Simulation summary

At the r2SCAN level, Pd2CuAg in R-3m, no. 166 shows a states at the Fermi level per eV per atom of its element (Pd 4d) of 0.66, a states at the Fermi level per eV per atom of its element (Cu 3d) of 0.13 and a states at the Fermi level per eV per atom of its element (Ag 4d) of 0.032.